## vacuum-separated HfO2 (001) slab containing 6 cation layers and constructed from the monoclinic structure (space group P21/c), 2×1 cell, bare, doped with 1 La for Hf and 1 interstitial H per 53 Å² cell, dopants in the outermost cation layer
PBEsol on r²SCAN+rVV10 geometries results
remark: the same calculation in r2SCAN+rVV10 missed its lab check
segregation energy E_seg relative to the centre of the film (negative if favourable): -3.265 eV per La

## InGaZnO4 in P2/m, W on In's site next to a vacancy of Ga, Ga and Zn ordered in rows, charge +2, spin 1, on the In site with 6 O at a mean 2.19 Å, about C1 symmetry, nucleus: Zn with 4 O at 1.92 to 2.00 Å, 4.09 Å from the atom with the most spin
HSE06 results
remark: the sign means little, as η is near 1
⁶⁷Zn electric quadrupole coupling e²qQ/h: -12.3 MHz
EFG asymmetry parameter η: 0.93

## InGaZnO4 (space group R3m) doped with 3.1×10²¹ cm⁻³ Sn on 25% of the In sites, non-SOC calculation, crystal with distinct Ga and Zn layers, ordered array of charge-neutral dopants, undoped lattice constants from r2SCAN
TASK on r²SCAN geometries results
remark: not checked against measurements
electron Fermi energy (EF − Ec) from the unperturbed host band structure at the same carrier concentration: 1.899 eV
DOS(EF) of the pristine host under equivalent rigid-band electron doping: 3.3e+21 per eV per cm³

## Cl/Al(110) with 2.2 Cl atoms nm⁻² adsorbed on the originally clean surface, cell area 0.90 nm²
r²SCAN+rVV10 results
mean Bader charge of added Cl bonded to 1 Al: -0.84 e
d_Cl-Al (avg.), added Cl bound to 1 Al: 2.137 Å

## bare Mo(110), ordered monolayer of the phosphonic acid C18H39O3P (R-PO(OH)2 → RPO3H* + ½ H2, R = octadecyl), 4.77 molecules per nm², 1 per cell
rev-vdW-DF2 results
remark: this kind of calculation missed its lab check
molecular layer thickness, taken as the vertical distance from the uncoated surface's top atom to the layer's top atom, H not counted: 22.4 Å

## amorphous SiO2 with a surface F density of 4.1 nm⁻², reaction RuO4 → RuO4* (with its Ru=O added across a bond of the surface's Si, which opens), A = 1.45 nm², P = 10 Pa
transition-state theory on ωB97M-V//r²SCAN+rVV10 results
remark: r2SCAN+rVV10 missed its lab check on sticking probabilities; a higher saddle may lie on the way; an unconfirmed saddle; its electronic state is in doubt; one patch of a glass that a learned potential made; the product can fall back, so it assumes a further step that takes 1 s; the product is barely a minimum; the slab has a lower form; with estimated vibrations
log10 of the net rate per site in s⁻¹ at 150 °C, ignoring competing reactions: -21.7
log10 of the net rate per site in s⁻¹ at 250 °C, ignoring competing reactions: -20.0
log10 of the net rate per site in s⁻¹ at 350 °C, ignoring competing reactions: -18.8
log10 of the net rate per site in s⁻¹ at 450 °C, ignoring competing reactions: -17.9

## H adatom on the mixed Ni/Si-terminated NiSi(010) surface, axes b < a < c, 1.7 H atoms/nm², most stable site
rev-vdW-DF2 results
wavenumber ν̃ of the lowest of three localised hydrogen vibrations in a static lattice: 517 cm⁻¹
ν_mid(H) (middle of 3 modes, fixed host): 558 cm⁻¹
largest of the three hydrogen vibration frequencies in the rigid-lattice approximation: 2021 cm⁻¹

## conversion of adsorbed WO2Cl2 and adsorbed zinc into adsorbed WO2Cl and adsorbed ZnCl on W(110)
harmonic transition-state theory on r²SCAN+rVV10//rev-vdW-DF2 results
remark: the same calculation in rev-vdW-DF2 missed its lab check on barriers; a pose with a barely broken bond is lower; only an estimate, as no saddle converged
base-10 logarithm of the per-site forward rate constant in s⁻¹ at 200 °C and unit coverages: 9.4
base-10 logarithm of the per-site forward rate constant in s⁻¹ at 300 °C and unit coverages: 9.9
base-10 logarithm of the per-site forward rate constant in s⁻¹ at 400 °C and unit coverages: 10.3

## amorphous indium gallium zinc oxide with an atomic ratio of In:Ga:Zn = 2:1:1, In atom (bonded to 5 O; 3.66 Å from the defect) at interstitial H (charge +1; as a hydroxyl; nearest metals In at 2.6 Å, Ga at 2.6 Å, In at 2.7 Å, Ga at 2.8 Å and In at 2.8 Å)
r²SCAN results
remark: such values missed their lab check, which had only other elements; a learned potential made the glass
C_Q (e²qQ/h) of ¹¹⁵In: -128 MHz
EFG asymmetry parameter η: 0.88

## monoclinic HfO2 in P21/c, B on Hf's site, charge -1, B relaxed off the site, like an interstitial beside a vacancy, no free-carrier scattering, 1e20 defects/cm³
PBEsol (partly with r²SCAN force constants) + T-matrix and Boltzmann transport results
remark: the same calculation in r2SCAN missed its lab check on dopants that give free carriers; the defect's scattering is probably a little low; the host's anharmonic force constants fit less well than usual
average inverse phonon lifetime due to defects at 1.5 THz: 12 ns⁻¹
average inverse phonon lifetime due to defects at 2 THz: 38 ns⁻¹
average inverse phonon lifetime due to defects at 3 THz: 83 ns⁻¹
average inverse phonon lifetime due to defects at 4 THz: 93 ns⁻¹
average inverse phonon lifetime due to defects at 6 THz: 110 ns⁻¹
average inverse phonon lifetime due to defects at 8 THz: 120 ns⁻¹

## amorphous indium gallium zinc oxide with an atomic ratio of In:Ga:Zn = 1:1:4, Zn atom (bonded to 5 O; 3.52 Å from the defect) at interstitial H (charge -1; as H on metal; nearest metals Ga at 1.5 Å, Ga at 2.3 Å, Zn at 2.5 Å, Zn at 3.0 Å and Ga at 3.1 Å)
r²SCAN results
remark: not checked against measurements; a learned potential made the glass; usually not the lowest form at this charge; without the cell's charged background, about 0.2 eV higher per unit of positive charge; with the core hole its sign may differ
initial-state chemical shift of the Zn 1s binding energy from its mean in the defect-free film: -0.60 eV
initial-state ΔBE(Zn 1s) vs. the same atom without the defect: -0.03 eV

## reaction Ti(N(CH3)2)3(Cp)* → Ti(N(CH3)2)3* + (Cp)* on Al-terminated γ-TiAl(110)
harmonic transition-state theory on optB88-vdW//rev-vdW-DF2 results
remark: the same calculation in rev-vdW-DF2 missed its lab check on barriers; no saddle, and the path may rise further
base-10 logarithm of the forward reaction rate constant in s⁻¹ at 200 °C: 5.9
base-10 logarithm of the forward reaction rate constant in s⁻¹ at 300 °C: 7.0
base-10 logarithm of the forward reaction rate constant in s⁻¹ at 400 °C: 7.8
base-10 logarithm of the per-site reverse rate constant in s⁻¹ at 300 °C and unit coverages: -1.9
base-10 logarithm of the reactive sticking coefficient at 300 °C: -3.6

## amorphous In-Ga oxide (In:Ga = 3:1), In atom (bonded to 5 O at 2.02 to 2.30 Å), defect-free, quenched sample 4
r²SCAN with semicore states results
remark: such values missed their lab check, which had only other elements; a learned potential made the glass
C_Q (e²qQ/h) of ¹¹⁵In: -277 MHz

## reaction SiC* → C* + Si* on Si-terminated NbSi2(10-12)
harmonic transition-state theory on RPBE//rev-vdW-DF2 results
base-10 logarithm of the forward reaction rate constant in s⁻¹ at 200 °C: -0.3
base-10 logarithm of the forward reaction rate constant in s⁻¹ at 300 °C: 2.1
base-10 logarithm of the forward reaction rate constant in s⁻¹ at 400 °C: 3.7
base-10 logarithm of the per-site reverse rate constant in s⁻¹ at 300 °C and unit coverages: 9.2

## reaction SiCH2CHCH2* → CH2CHCH2* + Si* on Si-terminated MnP-type RhSi(011) (axes b < a < c)
harmonic transition-state theory on optB88-vdW//rev-vdW-DF2 results
remark: the same calculation in rev-vdW-DF2 missed its lab check on barriers; no saddle was found on the path
base-10 logarithm of the forward reaction rate constant in s⁻¹ at 200 °C: 11.2
base-10 logarithm of the forward reaction rate constant in s⁻¹ at 300 °C: 11.7
base-10 logarithm of the forward reaction rate constant in s⁻¹ at 400 °C: 12.1
base-10 logarithm of the per-site reverse rate constant in s⁻¹ at 300 °C and unit coverages: 11.2

## N at the [1-100](11-24) STGB in hcp Ru (tilt axis [1-100], boundary plane (11-24)), areal solute density 1/0.65 nm⁻²
r²SCAN results
remark: this method missed its lab check
lowest segregation energy, referenced to an interstitial site in bulk Ru (negative values favour segregation): -1.81 eV

## a parallel bilayer of BN in Ab Bc stacking, at -4% biaxial strain, sites lettered from the bottom, anions in capitals
rev-vdW-DF2 with spin-orbit coupling results
remark: not checked against measurements
difference in mean electrostatic potential at the atomic sites (upper layer minus lower): 107.0 mV

## F on O's site in amorphous In-Ga-Zn oxide (In:Ga:Zn = 3:2:1), at an O site originally bonded to Ga at 1.88 Å, Ga at 1.89 Å, In at 2.25 Å, In at 2.29 Å
r²SCAN results
remark: a learned potential made the glass; not checked against measurements; one site in one model; includes a lasting rearrangement of the glass
trap depth Ec − Et (+/-): -0.81 eV

## free pair of neutral silicon and zirconium atoms, lowest electronic state found, relative to the separated-atom limit
scalar-relativistic r²SCAN results
remark: not checked against measurements
pair potential V(r) at r = 0.5 Å: 1110.6 eV
pair potential V(r) at r = 0.6 Å: 622.5 eV
pair potential V(r) at r = 0.7 Å: 380.5 eV
pair potential V(r) at r = 0.8 Å: 248.7 eV

## gaseous NHBr⁻, triplet, in loosely held pieces, anion of: bromohydridonitrogen
ωB97M-V//ωB97X-D3(BJ) results
singlet–triplet splitting ΔEST (singlet minus triplet, no ZPE): 0.16 eV

## the reaction Rh(acac)(cod)(g) + 11 O2(g) → Rh(s) + 11 CO2(g) + 2 CO(g) + 19/2 H2(g), acac: acetylacetonate, cod: 1,5-cyclooctadiene
ωB97M(2) with measured sublimation enthalpies results
remark: the same calculation in ωB97M-V missed its lab check
ΔHr at 298 K: -43.23 eV

## product complex for the gas-phase ligand-exchange reaction ZrCl4 + Si2H6 → ZrHCl3 + SiH3SiH2Cl, spin-zero state
PW6B95-D3(BJ)//ωB97X-D3(BJ) results
remark: not checked against measurements
H − H(separated reactants) at 298 K: 78.5 kJ mol⁻¹

## gas-phase reaction Ta(CH3)3Cl2 → Ta(CH3)3Cl + Cl
a collision-limit estimate on PBE0-D3(BJ) with Lindemann falloff results
remark: not checked against measurements
common logarithm of an upper bound to k in s⁻¹ at 300 °C, N2 bath gas at 100 Pa: -20.0

## Mg on Mo's site in free-standing monolayer 2H-MoTe2
HSE06 results
remark: the spin is unsure; such sites, shapes and spins missed their lab check
total magnetic moment (spin only) in charge state +1: 3 μ_B
total magnetic moment (spin only) in charge state 0: 4 μ_B

## an O vacancy near the interface of amorphous Al2O3 on amorphous InGaZnO4, 5.1 Å into the amorphous Al2O3 from interface 2
HSE06 results
remark: one site in one model; one charge is only metastable; includes a wider rearrangement of the stack; a lower structure may be missing; this method missed its lab check
thermodynamic charge-state transition energy (+2/+1) measured from the valence band top of amorphous InGaZnO4: 4.88 eV
thermodynamic charge-state transition energy (+2/0) measured from the valence band top of amorphous InGaZnO4: 3.99 eV

## carbon in Fd-3m, Co_i defect, charge state -1, free-carrier scattering neglected, defect concentration 1 × 10²⁰ cm⁻³
HSE06 (partly with r²SCAN force constants) + T-matrix and Boltzmann transport results
remark: the same calculation in r2SCAN missed its lab check on dopants that give free carriers; from a small supercell, whose images affect the defect strongly
decrease in the lattice contribution to the thermal conductivity at 300 K: 83 %
excess thermal resistivity at 300 K: 1.9 m K/kW

## a-Ga-Zn-O (cation ratio Ga:Zn = 1:5), Zn atom (bonded to 3 O; 3.73 Å from the defect) at an O vacancy (charge 0; the missing O was bonded to 4 Zn; nearest metals Zn at 1.4 Å, Zn at 1.9 Å, Zn at 1.9 Å, Ga at 3.3 Å and Zn at 3.5 Å)
r²SCAN results
remark: such values missed their lab check; a learned potential made the glass; the sign means little, as η is near 1
⁶⁷Zn NQCC (C_Q): -45.6 MHz
EFG asymmetry parameter η: 0.96

## Sc3Ni4Ge4 in Immm, r2SCAN structure, axes a < b < c
r²SCAN + spin-orbit coupling results
areal ballistic conductance for transport normal to the (001) plane: 0.306 ×10¹⁵ S/m²
areal ballistic conductance for transport normal to the (100) plane: 0.383 ×10¹⁵ S/m²
areal ballistic conductance for transport normal to the (010) plane: 0.259 ×10¹⁵ S/m²
areal ballistic conductance for transport normal to the (110) plane: 0.359 ×10¹⁵ S/m²
areal ballistic conductance for transport normal to the (101) plane: 0.378 ×10¹⁵ S/m²
areal ballistic conductance for transport normal to the (011) plane: 0.276 ×10¹⁵ S/m²

## zinc-blende Si0.5Ge0.5, Se_Si defect, ordered phase of the alloy, minimum-energy defect configuration at each q
HSE06 results
remark: not checked against measurements
trap level Et − Ev (+/0): 0.76 eV
d(ET − EV)/dp, +1/0 level: -1 meV/GPa
shift per unit pressure of the (+1/0) trap depth measured from the conduction band edge, EC − ET: -16 meV/GPa

## Cl_O in amorphous In-Ga-Zn-O (In:Ga:Zn = 2:1:2), O site, d(O–Zn) = 2.03, 2.08 Å and d(O–In) = 2.11, 2.25 Å in the pristine structure
HSE06 results
remark: a learned potential made the glass; not checked against measurements; one site in one model; includes a lasting rearrangement of the glass
reaction energy Er for occupying the vacant O site from ½Cl2 (charge state going from 0 to +1, electron chemical potential at the CBM, negative if downhill): -2.85 eV
reaction energy Er for occupying the vacant O site from ½Cl2 (charge state going from +2 to +1, electron chemical potential at the CBM, negative if downhill): -2.20 eV

## HfZrO4 in Pc, interstitial O next to interstitial O, polar orthorhombic phase, Hf and Zr in alternate (001) planes, charge +1, spin 1/2, about C1 symmetry, nucleus: O with 1 O at 1.32 Å, 2 Hf at 2.15 to 2.20 Å and 1 Zr at 2.82 Å, part of the defect, 1.32 Å from the atom with the most spin
r²SCAN on HSE06 geometries results
remark: this charge is never the stable one
quadrupolar coupling constant χ of oxygen-17: -15.1 MHz
Voronoi spin population of the atom: 0.278 electrons

## gaseous RhOI2, name: diiodooxorhodium
ωB97M-V//ωB97X-D3(BJ) results
remark: not checked against measurements; unsure, as CCSD(T) disagrees
adiabatic ionization energy (rearranged cation): 9.13 eV